Simulation summary

crystal	system	functional	remark	¹¹⁵In C_Q [MHz]
amorphous InGaZnO4 of low density (5.53 g/cm³)	In atom (bonded to 4 O and 1 H; to 5 O without the defect; 2.45 Å from the defect) at an O vacancy holding two H (charge 0; as two H on metals; the missing O was bonded to 4 In; nearest metals In at 2.1 Å, In at 2.3 Å, In at 2.3 Å, In at 2.5 Å and Zn at 3.5 Å)	HSE06 on r²SCAN geometries	such values missed their lab check, which had only other elements; a learned potential made the glass; the structure isn't a minimum in HSE06; the sign means little, as η is near 1	-225